Simulation summary

| Compound | Space group | System | Method | Remark | ΔE_f [eV] |
|---|---|---|---|---|---|
| Ti2Pd2Ni2InAl | P-4m2 | neutral vacant Ti site (VTi) (8-fold site), pure-element reservoirs, 32-atom supercell | r2SCAN+rVV10 | - | 2.31 |
| SrTiF5 | C2/c | neutral Ti-on-Sr antisite (TiSr), pure-element reservoirs, 28-atom supercell | r2SCAN | - | 3.70 |
| TiMo2NbC4 | P-1 | neutral vacant Nb site (VNb), pure-element reservoirs, 32-atom supercell | r2SCAN | - | 4.29 |
| WGeSi | I4mm | neutral vacant W site (VW) (next to 5 Ge and 5 Si), pure-element reservoirs, 36-atom supercell | OFR2 | doubtful: it includes the strain energy of another functional's geometry | 2.53 |
| Cd2HgSeTe2 | P3m1 | neutral interstitial H (H_{i}), pure-element reservoirs, 36-atom supercell | MACE-MPA-0 (machine-learned potential) | - | 1.01 |
| La3IrAu | Cmcm | neutral Ir-on-La antisite (IrLa) (4-fold site), pure-element reservoirs, 30-atom supercell | HSE06 | doubtful: it includes the strain energy of another functional's geometry | 2.72 |
| CsScCdCl6 | P312 | neutral vacant Cl site (VCl), pure-element reservoirs, 27-atom supercell | HSE06 | doubtful: the cell's symmetry or starting geometry may have kept it from a lower structure | 3.93 |
| CeCuOS | P4/nmm | neutral vacant O site (VO), pure-element reservoirs, 32-atom supercell | vdW-DF2 | doubtful: it includes the strain energy of another functional's geometry | 5.98 |
| Ti6InBi | Pm-3 | neutral Ti-on-In antisite (TiIn), pure-element reservoirs, 32-atom supercell | HSE06 | doubtful: it includes the strain energy of another functional's geometry | -0.31 |
| Ca6AuAg | I4/mmm | neutral interstitial Ar (Ar_{i}), pure-element reservoirs, 32-atom supercell | HSE06 | doubtful: it includes the strain energy of another functional's geometry | 2.63 |
| Bi3InTe6 | Cmc21 | neutral interstitial H (H_{i}), pure-element reservoirs, 40-atom supercell | optPBE-vdW | doubtful: it includes the strain energy of another functional's geometry | 0.57 |
| LaScPd6 | P4/mmm | neutral vacant Pd site (VPd) (next to 8 Pd and 4 Sc), pure-element reservoirs, 32-atom supercell | r2SCAN+SOC | - | 1.88 |
| LaZnSbO | R-3m | neutral vacant O site (VO), pure-element reservoirs, 32-atom supercell | PBEsol | - | 6.00 |
| YIrGe | Pnma | neutral vacant Ir site (VIr), pure-element reservoirs, 24-atom supercell | PET-OMat-S (machine-learned potential) | - | 1.93 |
| Hf2AlN | R-3m | neutral Al self-interstitial (Al_{i}), pure-element reservoirs, 28-atom supercell | optB88-vdW | doubtful: it includes the strain energy of another functional's geometry | 2.36 |
| La2PtGa | P21/m | neutral interstitial N (N_{i}), pure-element reservoirs, 32-atom supercell | r2SCAN+D3(BJ) | - | -1.73 |
| K3NaP2O6F2 | P-3m1 | neutral Na-on-K antisite (NaK) (20-fold site), pure-element reservoirs, 28-atom supercell | r2SCAN+D3(BJ) | - | 0.40 |
| Ti2PdIn | P4/mmm | neutral interstitial C (C_{i}), pure-element reservoirs, 32-atom supercell | HSE06 | doubtful: it includes the strain energy of another functional's geometry | -1.33 |
| YNiSn | P31m | neutral Sn-on-Ni antisite (SnNi) (next to 6 Sn and 3 Y), pure-element reservoirs, 27-atom supercell | r2SCAN | - | 2.28 |
| BaNi2Si | P63/mmc | neutral Ni vacancy, 32-atom cell, from the pure elements | PBEsol | - | 1.09 |
| Ga4Al2P5As | P3m1 | neutral Ga vacancy (site 2 of 4), 36-atom cell, from the pure elements | optPBE-vdW | - | 4.15 |
| MgPd6Zn5 | Cmmm | neutral vacant Zn site (VZn) (site 3 of 3), pure-element reservoirs, 36-atom supercell | HSE06 | doubtful: it includes the strain energy of another functional's geometry | 1.66 |
| InGaAl4Sb6 | Pm | neutral In vacancy, 48-atom cell, from the pure elements | r2SCAN+rVV10 | doubtful | 2.49 |
| MgNi2O4 | C2/m | neutral O vacancy (site 2 of 3), 28-atom cell, from the pure elements | PBEsol | - | 2.44 |
| Ga3NPAs | P3m1 | neutral vacant Ga site (VGa) (site 4 of 6), pure-element reservoirs, 36-atom supercell | LDA | doubtful: it includes the strain energy of another functional's geometry | 2.93 |
| ordered Ga0.2Al0.8N | Cm | neutral vacant N site (VN) (site 5 of 5), pure-element reservoirs, 50-atom supercell | PBEsol | - | 5.87 |
| CaBi2O6 | P42/mnm | neutral interstitial H (H_{i}), pure-element reservoirs, 36-atom supercell | HSE06 | doubtful: it includes the strain energy of another functional's geometry | -1.57 |
| Ag7Cu | Cmmm | neutral Cu vacancy, 32-atom cell, Ag-rich | PBEsol | - | 0.94 |
| In8P5As2Sb | Amm2 | neutral P-on-In antisite (PIn) (site 4 of 4), pure-element reservoirs, 32-atom supercell | r2SCAN | doubtful | 2.54 |
| Ti3Pt5 | P4/mmm | neutral vacant Pt site (VPt) (next to 2 Pt and 8 Ti), 32-atom cell, Pt-rich growth conditions | HSE06 | doubtful: it includes the strain energy of another functional's geometry | 2.89 |
| Ti4Rh3 | R-3 | neutral vacant Rh site (VRh), 28-atom cell, Rh-rich growth conditions | HSE06 | doubtful: it includes the strain energy of another functional's geometry | 2.38 |
| Ba2Sr2Cu | P4/mmm | neutral Sr-on-Ba antisite (SrBa) (14-fold site), pure-element reservoirs, 30-atom supercell | vdW-DF2 | doubtful: it includes the strain energy of another functional's geometry | -0.06 |